Computed values

Q: What does PET-MAD-S 1.6 (machine-learned potential) give for PdGaBr6 (space group P-1) (remark: doubtful)?
A: The VRH shear modulus G is 14.57 GPa, the polycrystalline Young's modulus (Hill) is 37.81 GPa, the Poisson's ratio (Voigt–Reuss–Hill average) is 0.297, the longitudinal sound velocity vl (polycrystalline) is 3.098 km s⁻¹, the aggregate shear-wave velocity VS is 1.665 km s⁻¹ and the ΘD (elastic) is 187.1 K.

Task: estimate the r2SCAN meta-GGA result for PbHgSe2 (space group Amm2) (at p = 4 GPa).
Answer: calculated bandgap 0.00 eV